Calculated properties

| crystal | space group | method | remark | enthalpy of formation [eV per atom] |
|---|---|---|---|---|
| TiBiFe₂O₆ | R3 | r2SCAN+rVV10 | not the ground state; doubtful: it includes the strain energy of another functional's geometry | -2.01 |